LDA on r²SCAN+rVV10 geometries run on a free-standing (010) film of 6 cation layers cut from polar orthorhombic (Pca21) Hf0.5Zr0.5O2, polar axis c, Hf and Zr in alternate planes, at -1.5% biaxial strain, bare (remark: not checked against measurements) finished: E_surf (mean of both faces, relative to the equally strained crystal) = 2.11 J/m2, energy difference ΔE relative to the undeformed monoclinic (P21/c) bulk crystal = 605.3 meV per cation, energy of the corresponding bulk at the same strain with respect to unstrained monoclinic (P21/c) bulk = 39.6 meV per cation, magnitude of the vacuum-level step across the film = 0.00 eV
RPBE//r²SCAN+rVV10 run on HfF4(100), reaction Hf(hfac)2* + 2 F* → Hf vacancy + HfF2(hfac)2(g) at a top Hf atom (originally bonded to 6 F), 1.52 nm² cell (remark: not checked against measurements; a state may be metastable; crowded by its periodic images) finished: E_des of the etch product = -0.87 eV
r²SCAN+rVV10 run on H2S adsorbed on hydroxylated hexagonal La2O3(0001), with 10.0 OH per nm², coverage 0.83 per nm², intact (remark: not checked against measurements; one of several forms of this termination; the surface is metastable, as it has a lower form; at best metastable, as a reacted form is lower in r2SCAN+rVV10) finished: adsorption energy, negative when adsorption is favourable = -0.54 eV
CCSD(T)//PBE0-D3(BJ) run on gas-phase reaction TiI4 + SiH4 → TiHI3 + SiH3I (remark: not checked against measurements) finished: enthalpy change of the reaction at 298 K = 107.2 kJ mol⁻¹